Computed values

crystal & case & theory & remark & result \\
\hline
bare Cu(111) & reaction [C6H5N]H* + AlH3(NMe3) → [C6H5N]AlH2(NMe3)* + H2 (AlH3(NMe3) = trihydrido(trimethylamine)aluminium) at a full inhibitor layer of aniline (bound by aniline → C6H6N* + ½ H2; 5.4 per nm²), 1.48 nm² cell, gas at 10 Pa & transition-state theory on r2SCAN+rVV10 & not checked against measurements; from a constrained structure, not a true saddle; the final products' energy is unknown; with estimated vibrations & log10 of the net rate per site in s⁻¹, ignoring competing reactions (150 °C) -48.7; log10 of the net rate per site in s⁻¹, ignoring competing reactions (250 °C) -39.4; log10 of the net rate per site in s⁻¹, ignoring competing reactions (350 °C) -33.1 \\
Si0.5Ge0.5(100), with OH on each dimer's Si and H on its Ge, on alternate sides of the row & reaction Ge-H* + MoCl5 → Ge-MoCl4* + HCl, 1.22 nm² cell & rev-vdW-DF2//r2SCAN+rVV10 & r2SCAN+rVV10 missed its lab check on barriers; a higher saddle may lie on the way; an unconfirmed saddle; one random arrangement of the alloy & activation barrier (from the adsorbed state) 0.84 eV; transition-state energy (relative to the separated reactants) -0.61 eV \\
bare Mo(110) slab & reaction MoO2Cl2 → MoO2Cl* + Cl* at a full inhibitor layer of pinacolborane (bound by HBpin → BC6H12O2* + ½ H2; 2.6 per nm²), less one molecule per cell,, simulation cell cross-section 1.54 nm² & r2SCAN+rVV10 & not checked against measurements & reaction energy (from the separated reactants to the adsorbed products) -5.68 eV \\
a-Al2O3 with a surface OH coverage of 7.2 per nm² & reaction C10H23OSi* + H2 → C10H24OSi + H* at a full inhibitor layer of (dimethylamino)dimethyl(octyl)silane (bound by SiMe2(nOct)(NMe2) + H* → SiC10H23* + C2H7N; 2.7 per nm²), lateral cell area 1.11 nm², under 10 Pa of gas & transition-state theory on HSE06-D3(BJ)//r2SCAN+rVV10 & r2SCAN+rVV10 missed its lab check on layers' densities and losses; crowded by its periodic images; one patch of a glass that a learned potential made; the slab has a lower form & log10 of the reverse rate constant in s⁻¹ (250 °C) 12.0; log10 of the reaction probability per collision (250 °C) -19.3 \\
a-SiO2 (4.1 OH nm⁻²) bearing O-Ru(cymene)(chd·H)* from O-H* + Ru(cymene)(chd) → O-Ru(cymene)(chd·H)* & reaction Ru(cymene)(chd·H)* + H2 → Ru(chd·H)(H2)* + cymene (with further changes of bonds), lateral cell area 1.45 nm², under 10 Pa of gas & transition-state theory on ωB97M-V//r2SCAN+rVV10 & not checked against measurements; a lower path may exist; one patch of a glass that a learned potential made; other bonds change too; the precursor's own reaction is doubtful; the saddle covers only part of the step; the slab has a lower form; with estimated vibrations & log10 of the reverse rate constant in s⁻¹ (250 °C) 8.6 \\
clean (100)-oriented TiN surface & reaction Ru(cymene)(chd) → Ru(chd)* + cymene* (Ru(cymene)(chd) = (1,3-cyclohexadiene)(p-cymene)ruthenium) at a full inhibitor layer of aniline (bound by aniline → C6H6N* + ½ H2; 4.5 per nm²), less one molecule per cell,, lateral cell area 1.78 nm², under 10 Pa of gas & transition-state theory on optB88-vdW//r2SCAN+rVV10 & not checked against measurements; from a constrained structure, not a true saddle; its electronic state is in doubt; the final products' energy is unknown; the inhibitors move aside, over an unknown barrier; with estimated vibrations & log10 of the net rate per site in s⁻¹, ignoring competing reactions (150 °C) -53.9; log10 of the net rate per site in s⁻¹, ignoring competing reactions (250 °C) -44.1; log10 of the net rate per site in s⁻¹, ignoring competing reactions (350 °C) -37.4 \\
bare W(110) slab & reaction [C4H9S]* + SiH2(NEt2)2 → NEt2* + [C4H9S]SiH2(NEt2) (SiH2(NEt2)2 = bis(diethylamino)silane) at a full inhibitor layer of butanethiol (bound by BuSH → C4H9S* + ½ H2; 6.1 per nm²), less one molecule per cell,, lateral cell area 1.48 nm², under 10 Pa of gas & transition-state theory on r2SCAN+rVV10 & not checked against measurements; from a constrained structure, not a true saddle; the final products' energy is unknown; the reference layer relaxed to a lower form; with estimated vibrations & log10 of the net rate per site in s⁻¹, ignoring competing reactions (150 °C) -49.1; log10 of the net rate per site in s⁻¹, ignoring competing reactions (250 °C) -40.4; log10 of the net rate per site in s⁻¹, ignoring competing reactions (350 °C) -34.4 \\
Si(100)-(2×1), with one H on each dimer atom & reaction MoO2Cl2 → MoOCl2* + O*, 1.18 nm² cell, gas at 10 Pa & transition-state theory on r2SCAN+rVV10 & this method missed its lab check on sticking probabilities; a lower, reacted state exists; a spin crossing wasn't calculated; a structure isn't fully relaxed; the path was followed in a higher electronic state; the product can fall back, so it assumes a further step that takes 1 s; with estimated vibrations & log10 of the net rate per site in s⁻¹, ignoring competing reactions (150 °C) -9.1; log10 of the net rate per site in s⁻¹, ignoring competing reactions (250 °C) -7.4; log10 of the net rate per site in s⁻¹, ignoring competing reactions (350 °C) -6.2; log10 of the net rate per site in s⁻¹, ignoring competing reactions (450 °C) -5.9 \\
bare Ru(0001) & bis(cyclopentadienyl)cobalt adsorbed on a full inhibitor layer of acetic acid (bound by AcOH → C2H3O2* + ½ H2; 7.6 per nm²), less one molecule per cell,, 1.57 nm² cell & r2SCAN+rVV10 & not checked against measurements & molecular adsorption energy (negative if bound) -0.45 eV \\
a-HfO2 with a surface OH coverage of 6.7 per nm² & reaction C2H5* + H2O → C2H6O + H* at a full inhibitor layer of iodoethane (bound by EtI → C2H5* + I*; 1.7 per nm²), lateral cell area 1.19 nm², under 10 Pa of gas & transition-state theory on optB88-vdW//r2SCAN+rVV10 & r2SCAN+rVV10 missed its lab check on layers' densities and losses; one patch of a glass that a learned potential made; other bonds change too & Arrhenius activation energy of desorption of the gaseous product (250 °C) 0.90 eV; log10 of the rate constant of desorption of the gaseous product in s⁻¹ (250 °C) 8.7 \\
Cu2O(100) with 5.6×10¹⁴ cm⁻² bridging OH (copper native oxide model) & reaction Ru(EtCp)2 → C14H17Ru* + H* (by C-H scission, and then H2O leaves to the gas; Ru(EtCp)2 = bis(ethylcyclopentadienyl)ruthenium) at a full inhibitor layer of 3-hexyne (bound by hexyne + H* → C6H11*; 2.8 per nm²), simulation cell cross-section 1.43 nm² & rev-vdW-DF2//r2SCAN+rVV10 & not checked against measurements & reaction energy (from the separated reactants to the adsorbed products) 1.42 eV; reaction energy (from the separated reactants to the separated products) 1.34 eV \\
amorphous Si3N4 with 4.3 NH2 and 4.3 NH per nm² & reaction [C8H17O3P]H* + HfCp(NMe2)3 → [C8H17O3P]Hf(C5H5)(NMe2)2* + HNMe2 (HfCp(NMe2)3 = (cyclopentadienyl)tris(dimethylamido)hafnium) at a full inhibitor layer of octylphosphonic acid (bound by OctPO3H2 + NH2* → PC8H18O3* + NH3; 4.3 per nm²), less one molecule per cell,, 1.16 nm² cell & HSE06-D3(BJ)//r2SCAN+rVV10 & not checked against measurements; its edge-sharing tetrahedra may be unusually reactive; one patch of a glass that a learned potential made; the reference layer relaxed to a lower form; the slab has a lower form & transition-state energy (relative to the separated reactants) 1.16 eV; activation barrier (from the adsorbed state) 1.85 eV; reaction energy (from the separated reactants to the adsorbed products) -0.50 eV; reaction energy (from the separated reactants to the separated products) 0.27 eV \\
amorphous WO3 (OH coverage 4.1 nm⁻²) as native tungsten oxide, functionalized via O-H* + MoCl5 → O-MoCl4* + HCl & reaction MoCl4* + H2 → MoHCl3* + HCl, simulation cell cross-section 1.46 nm² & rev-vdW-DF2//r2SCAN+rVV10 & not checked against measurements; one patch of a glass that a learned potential made; the precursor's own reaction is doubtful & activation barrier (from the adsorbed state) 1.01 eV; transition-state energy (relative to the separated reactants) 0.98 eV; reaction energy (from the separated reactants to the adsorbed products) 0.82 eV; reaction energy (from the separated reactants to the separated products) 0.91 eV; desorption energy of the gaseous product 0.08 eV \\
bare Co(0001) slab & reaction Ru(tmm)(CO)3 → Ru(tmm)(CO)2* + CO* (Ru(tmm)(CO)3 = tricarbonyl(trimethylenemethane)ruthenium) at a full inhibitor layer of trimethoxy(propyl)silane (bound by Si(nPr)(OMe)3 → SiC6H15O3* + ½ H2; 1.4 per nm²), lateral cell area 1.47 nm², under 10 Pa of gas & transition-state theory on rev-vdW-DF2//r2SCAN+rVV10 & not checked against measurements; from a constrained structure, not a true saddle; the inhibitors move aside, over an unknown barrier; with estimated vibrations & log10 of the forward rate per site in s⁻¹, ignoring the reverse reaction (250 °C) 4.2 \\